First-principles data

compound	space group	functional	result
Ba2CdAs2	Cmc21	r²SCAN+rVV10	number of electrons in occupied 4p states per As atom 4.8; arsenic 4p band centre (filled states only, valence band top at zero) -1.39 eV
CoV2O6	P21/c	r²SCAN+U	hole eff. mass (12° from c) 4.6 m0; hole effective mass at 12° from the normal to the bc plane 7.0 m0; b-axis hole effective mass 7.2 m0
C12H44Cl12In2N6O4	P-1	HSE06	computed VBM–CBM gap 5.46 eV
In4SnS8	R3m	r²SCAN shifted to the HSE06 gap	ordinary refractive index at 589 nm 2.74; refractive index nc at 589 nm 2.77
CoVS2	Pnma	r2SCAN	electronic density of states at the Fermi level N(EF) 0.38 per eV per atom
CaLaSbTe	R3m	r²SCAN+rVV10	La NQCC (absolute value) 6.07 MHz; highest NQR transition frequency for La 1.30 MHz; main component Vzz of the EFG tensor at Sb 2.57 ×10²¹ V/m²; EFG asymmetry parameter η at the Sb site 0.00; Sb NQCC (absolute value) 33.8 MHz; highest NQR transition frequency for Sb 10.1 MHz
ordered Sn0.5Ge0.5Sb	R-3m	r²SCAN+rVV10	spectral extent of optical hyperbolicity 0.00 eV; absorptive part ε2 of the interband dielectric function averaged from 800 to 2500 nm 63
La3Rh2Ir	C2/m	r2SCAN	position of the reflectivity dip 620 nm; reflectivity at the dip wavelength 43 %
MnAu3Zn4	I4/mmm	r2SCAN	position of the reflectivity dip 600 nm; reflectivity at the dip wavelength 56 %
V9Mn2	C2/m	r2SCAN	interband contribution to ε2 at 0.5 eV 89; interband contribution to ε2 at 0.75 eV 46; interband contribution to ε2 at 1 eV 37; interband contribution to ε2 at 1.25 eV 33; interband contribution to ε2 at 1.5 eV 31; interband contribution to ε2 at 2 eV 30
La6AuTe5	C2/m	r²SCAN+rVV10	electronic density of states at the Fermi level N(EF) 0.52 per eV per atom
Ti6PtAl2	P-62m	r2SCAN	average volume per atom 16.8 A^3/atom
K2Ho2US6	C2/m	r²SCAN+rVV10	net magnetic moment excluding 4f moments 0.00 μB per formula unit
Rb3Ca2F7	I4/mmm	r2SCAN	computed VBM–CBM gap 6.96 eV
Ca6Zn2Al	Immm	r2SCAN	plasma energy ħω_p 2.27 eV; rms Fermi velocity ⟨v_F²⟩^(1/2) 3.14 ×10⁵ m/s; figure of merit ρ0λ 32.9 ×10⁻¹⁶ Ω m²; ωp,min 1.75 eV; plasma frequency along the direction where it is highest 2.67 eV; product of resistivity and electron mean free path along the most favourable axis 25.4 ×10⁻¹⁶ Ω m²
MgNb2Co2	P4/mbm	r2SCAN	⟨q_Bader⟩(Mg) 1.51 e; ⟨q_Bader⟩(Nb) 0.62 e; ⟨q_Bader⟩(Co) -1.38 e
Rb3LaPu2Se6	C2/m	r²SCAN+rVV10	nearest-neighbour Pu–Se distance 2.95 Å; nearest-neighbour La–Se distance 3.02 Å; nearest-neighbour Rb–Se distance 3.42 Å
KWO(P2O7)	P21/c	r²SCAN+U	⟨q_Bader⟩(K) 0.91 e; ⟨q_Bader⟩(W) 2.92 e; ⟨q_Bader⟩(P) 3.89 e; ⟨q_Bader⟩(O) -1.45 e
Y5PtZn4	P4/mmm	r2SCAN	interband contribution to ε2 at 3 eV 12; interband contribution to ε2 at 5 eV 6.4
YPt6Zn	P4/mmm	r2SCAN	Y 4d partial density of states at the Fermi level per eV per Y atom 0.20; Pt 5d partial density of states at the Fermi level per eV per Pt atom 0.90; Zn 3d partial density of states at the Fermi level per eV per Zn atom 0.009
AgPdO3	Cmmm	r2SCAN	magnetic moment per atom 0.06 μB/atom
ZnNi2O4	I41/a	HSE06	largest absolute integrated magnetization in any Ni atomic sphere 0.88 μB
Ba2Al7Sn	P-4m2	r2SCAN	ΔEf -0.28 eV atom⁻¹
Zr4Si3Sb5	P-4m2	r2SCAN	interband contribution to ε2 at 0.5 eV 19; interband contribution to ε2 at 0.75 eV 18; interband contribution to ε2 at 1 eV 16; interband contribution to ε2 at 1.25 eV 15; interband contribution to ε2 at 1.5 eV 15; interband contribution to ε2 at 2 eV 21